Calculated properties

wurtzite AlN (P63mc), Hf on Al's site, charge 0, spin 1/2, about Cs symmetry, nucleus: Hf with 5 N at 2.02 to 2.94 Å, part of the defect and with the most spin / r2SCAN on HSE06 geometries (remark: hardly checked against measurements for such a metal; the orbital term is left out, and may be large; the isotropic part lacks core polarization) / isotropic ¹⁷⁷Hf hyperfine coupling a: 123 MHz / axial ¹⁷⁷Hf hyperfine coupling b (A∥ = a + 2b): 24.2 MHz
interstitial Ir in a bond-switching model of normal-density amorphous SiO$_2$, in the 0 charge state, mean over the most stable site of each cell / HSE06 on r2SCAN geometries (remark: not checked against measurements; the glass is a bond-switching model) / solution energy (against a free Ir atom): -1.89 eV
COOH adsorbed on the (0001) surface of ruthenium precovered with 2.9 tmm per nm², 1.02 nm² cell, tmm: trimethylenemethane / rev-vdW-DF2 / net Bader charge on the adsorbate: -0.55 e / work function change on adsorption: -0.11 eV / highest harmonic wavenumber of the adsorbate: 3474 cm-1
Si(100)-(2×1), with one H on each dimer atom, one impact of a neutral 50 eV Ar atom, incident at 75° from the normal, on a line that passes 1.61 Å from H 1.4 Å above the top and 0.75 Å from H 1.4 Å above the top, slab at 0 K, depths below the host's highest atom, negative above it / r2SCAN molecular dynamics (remark: one trajectory, not a mean) / gain in potential energy (at 25.9 fs): -0.01 eV / gain in potential energy (at 30.1 fs): 0.07 eV / gain in potential energy (at 64.7 fs): 5.88 eV / gain in potential energy (at 91.2 fs): 8.68 eV / gain in potential energy (at 96.9 fs): 8.97 eV / gain in potential energy (at 137.1 fs): 10.31 eV
β-Si$_3$N$_4$(0001) (NH$_2$: 6.0 nm⁻², NH: 6.0 nm⁻²), etch step (*N)SiF3 + CHF3(g) → *N(CHF2) + SiF4(g) (CHF3 breaking the last Si-N back bond; once the site has reacted with 2 HF), supercell cross-section 1.50 nm² / HSE06-D3(BJ)//r2SCAN+rVV10 with a CCSD(T) cluster correction (remark: not checked against measurements) / adsorption energy before reaction (negative if bound): -0.32 eV / reaction energy (from the separated reactants to the separated products): -0.38 eV / reaction energy (from the separated reactants to the adsorbed products, before desorption): -0.74 eV
alpha-quartz silica (P3$_2$21, #154), C–Na complex ($\mathrm{C_{O}}$–$\mathrm{Na_{i}}$), charge 0, spin 1/2, about C1 symmetry, nucleus: Si with 3 O at 1.61 to 1.64 Å and 1 C at 1.82 Å, 1.82 Å from the atom with the most spin / HSE06 (remark: the isotropic part lacks core polarization) / isotropic ²⁹Si hyperfine coupling a: 43.4 MHz / axial ²⁹Si hyperfine coupling b (A∥ = a + 2b): -1.53 MHz
3.7 I/nm² adsorbed on the initially bare 4H-SiC (11-20) surface, reaction I(g) → I(surface), 1.07 nm^2 surface supercell / RPBE//r2SCAN+rVV10 (remark: r2SCAN+rVV10 missed its lab check on metals) / mean reaction energy (from zero up to this coverage): -1.94 eV
oxidation by aqueous peracetic acid (PAA) of the Ge–Ge bond in germanium modeled as a Ge(OH)F$_2$–GeH$_3$ cluster, microsolvated by 3 additional H2O, etchant at 1 M, multistep oxidative route, not the lowest identified / PBE0-D3(BJ)/SMD//B3LYP-D4 (remark: this method missed its lab check; ωB97M-V's barriers for Ge and SiGe are far above those from measured etch rates) / Gibbs energy barrier at 25 °C (largest rise from the reactants or any minimum reached first): 85.5 kJ/mol
HfSiO$_4$ (hafnium silicate) (I4$_1$/amd, #141), N–P complex ($\mathrm{N_{O}}$–$\mathrm{P_{Si}}$), charge -1, spin 1/2, about C1 symmetry, nucleus: O with 1 Si at 1.61 Å and 2 Hf at 2.18 to 2.19 Å, 2.19 Å from the atom with the most spin, the lower in isotropic coupling's size of 2 such / r2SCAN on HSE06 geometries (remark: this charge is never the stable one; in a test radical the isotropic part was over 25% off the all-electron value) / isotropic ¹⁷O hyperfine coupling a: 2.57 MHz / axial ¹⁷O hyperfine coupling b (A∥ = a + 2b): -1.04 MHz
amorphous Ga-Zn oxide (Ga:Zn = 1:2), Zn atom (bonded to 4 O at 1.95 to 2.02 Å), defect-free, quenched sample 6 / r2SCAN with semicore states (remark: such values missed their lab check; a learned potential made the glass) / quadrupole coupling C_Q of ⁶⁷Zn: 22.6 MHz
a-GaZnO (Ga:Zn = 5:1), O atom (neighbours Ga at 1.84 Å (which has 4 O), Ga at 2.01 Å (4 O), Zn at 2.05 Å (5 O), Ga at 2.23 Å (5 O); 2.58 Å from the defect) at an O vacancy (charge +2; the missing O was bonded to 3 Ga; nearest metals Ga at 2.1 Å, Ga at 2.6 Å, Ga at 2.7 Å, Ga at 2.9 Å and Ga at 3.8 Å), 1 eV broadening applied, energy calibrant: measured ZnO peak / r2SCAN with a full core hole (remark: not checked against measurements; a learned potential made the glass; includes a lasting rearrangement of the glass) / peak cross-section of the O K-edge absorption (1st of 2 peaks): 1.06 Mb / peak cross-section of the O K-edge absorption (2nd of 2 peaks): 0.87 Mb
gaseous NbO(OH)(OiPr)2, name: hydroxodiisopropoxooxoniobium / ωB97M-V//ωB97X-D3(BJ) / change in the cation's energy on relaxing from the neutral's geometry: -0.68 eV
α-AlF3(01-12) at its sixfold site, ligand transfer F* + Ga(NMe2)3 → NMe2* + GaF(NMe2)2, which hands NMe2 to a top Al atom (originally bonded to 6 F), 1.92 nm² cell / r2SCAN+rVV10 (remark: the saddle may be that of another motion) / zero-point correction to the activation barrier (from the adsorbed state): -0.07 eV / zero-point correction to the transition-state energy (relative to the separated reactants): 0.04 eV
bare Mo(110) slab, surface Mo atom (bonded to 10 Mo, and to C and Co of the adsorbate; level with the adsorbate-free surface's top heavy atom) beside the adsorbed product of the step CCTBA → CO* + C11H10Co2O5* (CCTBA dissociates at its Co-C bond), adsorption density 0.89 nm⁻² / RPBE ΔSCF on r2SCAN+rVV10 geometries (remark: its lab check passed, but had no case like this; the product may have lower forms) / core-level Mo 3d5/2 binding energy (from the Fermi level, calibrated to one measured line): 227.77 eV / core-level Mo 3d5/2 binding-energy shift (relative to the substrate's own line): -0.12 eV
hydrogen interstitial close to the amorphous ZrO$_2$/amorphous Al$_2$O$_3$ interface, amorphous Al$_2$O$_3$ layer, 4.7 Å away from interface 2, bonded to 1 oxygen when the charge is +1 and to 2 aluminum when it is -1 / HSE06 (remark: one site in one model; shallow levels aren't counted; its depth differs with its charge) / stable charge with the Fermi level at the VBM of amorphous ZrO2: 1 e / stable charge with the Fermi level at the CBM of amorphous ZrO2: -1 e
(OH + H)/Ge(100)-(2×1) (one pair per dimer, all OH on one side of the row), N atom (in C8H25HfN4; bonded to 2 C and Hf, and to Ge of the surface) of reacted Hf(NMe2)4 (turned into C8H26HfN4O (with H2O from the slab, on Ge and O)), adsorption density 0.78 nm⁻² / PBEsol ΔSCF on r2SCAN+rVV10 geometries (remark: not checked against measurements; other products may be lower) / core-level N 1s binding-energy shift (relative to N bonded to 2 C and Hf in gaseous Hf(NMe2)4): 0.25 eV
SiH$_2$Cl on Cl-precovered (7.2 Cl/nm²) Ru/Si-terminated CsCl-type RuSi(110), cell cross-section 0.97 nm^2 / r2SCAN+rVV10//rev-vdW-DF2 (remark: the same calculation in rev-vdW-DF2 missed its lab check on clean surfaces) / formation energy (against SiH4(g), HCl(g) and H2(g)): -1.67 eV / change in adsorption energy from the clean surface (positive if weaker): 0.71 eV
reaction Mo(N(CH$_3$)$_2$)4(g) + 2 SiH$_3$CH$_3$(g) → MoSi$_2$(s) + 4 CH$_3$NCH$_2$(g) + 5 H$_2$(g) + 2 CH$_3$(g) / CCSD(T) with measured sublimation enthalpies and rev-vdW-DF2's formation energy of the solid / reaction enthalpy at 298 K: 4.14 eV
a-InZnO (In:Zn = 5:1), Zn atom (bonded to 3 O; to 4 O without the defect; 1.59 Å from the defect) (the higher in coupling of 2 such) at an O vacancy (charge 0; the missing O was bonded to 1 In and 2 Zn; nearest metals Zn at 1.6 Å, Zn at 1.6 Å, In at 1.8 Å, In at 3.1 Å and In at 3.6 Å) / HSE06 on r2SCAN geometries (remark: such values missed their lab check; a learned potential made the glass) / quadrupole coupling C_Q of ⁶⁷Zn: 30.5 MHz
wurtzite BeO (P63mc), B on Be's site next to F on O's site, in its lowest form at each charge / HSE06 (remark: not checked against measurements) / lowest principal value of the elastic dipole (positive if it expands the crystal) (charge -1, Fermi level at the valence band top): 4.0 eV / middle principal value of the elastic dipole (positive if it expands the crystal) (charge -1, Fermi level at the valence band top): 18.0 eV / highest principal value of the elastic dipole (positive if it expands the crystal) (charge -1, Fermi level at the valence band top): 23.6 eV
wet-etch scission of the Si-Si bond of the Si-rich SiN_x model cluster Si(NH$_2$)$_3$-SiH$_3$ by OH⁻, associative attack at 1 molar etchant, with 3 more water molecules included explicitly / ωB97M-V/SMD//B3LYP-D4 (remark: this method missed its lab check) / electronic energy of the product complex relative to the separated reactants: -166.2 kJ/mol
ZB gallium arsenide, Ta in an interstitial position ($\mathrm{Ta_{i}}$), charge +1, spin 1, about C3v symmetry, nucleus: Ga with 4 As at 2.39 to 2.61 Å and 1 Ta at 2.52 Å, 2.52 Å from the atom with the most spin / HSE06 (remark: the isotropic part lacks core polarization) / isotropic ⁶⁹Ga hyperfine coupling a: -129 MHz / axial ⁶⁹Ga hyperfine coupling b (A∥ = a + 2b): -0.17 MHz
a-InZnO (In:Zn = 1:3), O atom (bonded to 2 In and 2 Zn; 3.09 Å from the defect) at an O vacancy with one H 4.1 Å away (charge -1; as H on metal; the missing O was bonded to 1 In and 3 Zn; the metals nearest to the vacant site are In at 1.4 Å, Zn at 1.8 Å, Zn at 2.1 Å, Zn at 2.7 Å and Zn at 3.3 Å) / LAK on r2SCAN geometries (remark: such values missed their lab check; a learned potential made the glass; it may ionize in a larger cell; metals trap two of the electrons, and in HSE06 such forms are almost never as stable as charge +1; the sign means little, as η is near 1) / quadrupole coupling C_Q of ¹⁷O: 1.44 MHz
anatase titanium dioxide (I4$_1$/amd, #141), Cr-on-Ti substitution ($\mathrm{Cr_{Ti}}$), spin magnetic moments of 2 and 1 μB in charge states +2 and +1, respectively / HSE06 (remark: the same atoms are lower as another defect; the spin is unsure; such energies were too low in their lab check) / vertical emission energy if radiative (electron capture at charge +2): 1.59 eV